DFT results

- orthorhombic nickel monogermanide, neutral Ni vacancy: r2SCAN with the RPA's correction RPA-corrected vacancy formation energy of the least electronegative element 1.27 eV